[r2SCAN+D4] Sr2SeH2 (space group P-3m1): energy of formation = -1.33 eV per atom
[DFT (LDA)] Rb2LuGaBr6 (space group R-3) (remark: doubtful: it includes the strain energy of another functional's geometry): energy of formation = -1.79 eV per atom
[DFT-HSE06] KLaHgBr6 (space group P312), at 1 GPa: volume = 36.2 Å³ per atom
[DFT-PBEsol] Li2AcBSe2S2 (space group Fmm2): bulk modulus = 60 GPa